First-principles data

compound & method & result \\
\hline
H/Si$_{2}$Ge$_{2}$/Br stack compressed by 1.5% at a 2D hole density p$_{s}$ = 2×10¹³ cm⁻² & VASP (PBE, rigid bands) & Stark shift of the gap -141 meV; capacitance-equivalent thickness 1.79 nm \\
Br|Si3Ge1|CH3 at +1% strain with 5×10¹² holes per cm² & VASP (PBE, rigid bands) & Stark shift of the gap -131 meV \\
Br|Ge1Si1|CH3 at −3% strain with 3.3×10¹² electrons per cm² & VASP (PBE, rigid bands) & Stark shift of the gap 76 meV; gate voltage 0.440 V; capacitance-equivalent thickness 1.57 nm \\
H|Si3|Br at −2.5% strain with 8×10¹² holes per cm² & our DFT code (LDA, rigid bands) & Stark shift of the gap -54 meV \\